Calculated properties

Be on Ga's site next to F on O's site in β-Ga2O3 (C2/m) (charge +1, spin 1/2, on the Ga site with 4 O at a mean 1.84 Å and the O site with 3 Ga at a mean 1.91 Å, about C1 symmetry, nucleus: Be with 3 O at 1.59 to 1.74 Å and 1 F at 1.71 Å, part of the defect, 1.74 Å from the atom with the most spin) was studied in HSE06 hybrid DFT, where its smallest-magnitude principal ⁹Be hyperfine value equals 0.22 MHz, its intermediate-magnitude principal ⁹Be hyperfine value equals 3.62 MHz and its ⁹Be hyperfine eigenvalue with the largest magnitude equals 4.04 MHz.
Within HSE06 hybrid DFT, the As-Be pair (As<sub>Si</sub>–Be<sub>Si</sub>) in 4H-silicon carbide (P6<sub>3</sub>mc, no. 186) (4H polytype, charge 0, spin 1/2, on the hexagonal site of Si and the quasi-cubic site of Si, about C1 symmetry, nucleus: Be with 3 C at 1.81 to 1.84 Å, part of the defect, 2.26 Å from the atom with the most spin) is found to have a smallest-magnitude principal ⁹Be hyperfine value of -0.12 MHz, an intermediate-magnitude principal ⁹Be hyperfine value of 4.50 MHz and a ⁹Be hyperfine eigenvalue with the largest magnitude of 4.65 MHz.